DFT results

When tetragonal PmOI (P4/nmm) is calculated with r2SCAN+rVV10, the field gradient Vzz (O) is 0.58 ×10²¹ V/m², the field gradient's asymmetry (O) is 0.00, the quadrupole coupling size (O) is 0.360 MHz, the highest NQR line (O) is 0.108 MHz, the field gradient Vzz (I) is -5.50 ×10²¹ V/m² and the field gradient's asymmetry (I) is 0.00.